PbGaAlSe₄ (P4/nbm) by HSE06 => density 5.530 g/cc, ⟨dNN⟩ 2.522 angstrom, unit cell dimension a 7.724 angstrom, c 6.238 angstrom, avg. NN distance at the Se site (2 neighbors) 2.415 angstrom
CsRb2InCl6 (R3) by HSE06 => density 2.828 g/cc, ⟨dNN⟩ 2.773 angstrom, unit cell dimension a 7.967 angstrom, c 20.23 angstrom, avg. NN distance at the Rb site (6 neighbors) 3.379 angstrom
AlNbO₄ (I4₁md) by r2SCAN => density 4.934 g/cc, ⟨dNN⟩ 1.895 angstrom, unit cell dimension a 6.467 angstrom, c 5.918 angstrom, avg. NN distance at the Al site (6 neighbors) 1.926 angstrom
HfPtAgCu (I-4m2) by PBEsol => density 14.41 g/cc, ⟨dNN⟩ 2.805 angstrom, unit cell dimension a 3.991 angstrom, c 7.884 angstrom, avg. NN distance at the Ag site (12 neighbors) 2.810 angstrom
Y2CoNiSe6 (R-3) by r2SCAN => density 6.389 g/cc, ⟨dNN⟩ 2.521 angstrom, unit cell dimension a 7.114 angstrom, c 13.69 angstrom, average nearest-neighbor distance around Y (CN = 11) 3.117 angstrom
Rb2SnH6 (P-3m1) by r2SCAN => density 3.404 g/cc, ⟨dNN⟩ 2.116 angstrom, unit cell dimension a 5.905 angstrom, c 4.778 angstrom, avg. NN distance at the Rb site (12 neighbors) 2.998 angstrom
Zr₃C (Immm) by r2SCAN => density 6.138 g/cc, ⟨dNN⟩ 2.287 angstrom, unit cell dimension a 3.351 angstrom, cell length b 4.572 angstrom, c 10.09 angstrom, avg. NN distance at the Zr site (2 neighbors) 2.288 angstrom
Mg₃Zn₃S₂Te₄ (P3m1) by r2SCAN => density 4.232 g/cc, ⟨dNN⟩ 2.549 angstrom, unit cell dimension a 4.258 angstrom, c 21.08 angstrom, avg. NN distance at the Mg site (4 neighbors) 2.661 angstrom
SbAs₃N₄O₄ (P1) by r2SCAN => density 4.017 g/cc, ⟨dNN⟩ 1.753 angstrom, unit cell dimension a 5.073 angstrom, cell length b 5.083 angstrom, c 7.497 angstrom, average nearest-neighbor distance around Sb (CN = 4) 1.929 angstrom
AgTaPt₂ (Pmm2) by r2SCAN => density 17.50 g/cc, ⟨dNN⟩ 2.805 angstrom, unit cell dimension a 2.805 angstrom, cell length b 4.668 angstrom, c 4.920 angstrom, avg. NN distance at the Ag site (12 neighbors) 2.834 angstrom
MgCaScIn (F-43m) by r2SCAN => density 3.679 g/cc, ⟨dNN⟩ 3.203 angstrom, unit cell dimension a 7.397 angstrom, avg. NN distance at the Ca site (8 neighbors) 3.203 angstrom
EuIrGe₂ (R-3m) by PBEsol => density 10.64 g/cc, ⟨dNN⟩ 2.643 angstrom, unit cell dimension a 4.164 angstrom, c 15.26 angstrom, avg. NN distance at the Eu site (6 neighbors) 2.970 angstrom